HfTiO$_{4}$ (Pca2$_{1}$, No. 29) / r2SCAN / magnetic moment 0.0 μ_B/atom
Rb3VO4 (Pnma) / HSE06 / computed band gap E$_{g}$ 5.5 eV
Hf$_{2}$Zr$_{2}$Tl$_{2}$C$_{3}$ (P$\bar{3}$m1, No. 164), no spin / r2SCAN / computed band gap E$_{g}$ 0.0 eV
Pb$_{5}$Ga$_{6}$O$_{14}$ (Cmc2$_{1}$, No. 36) / r2SCAN / volume per atom 15 Å3/atom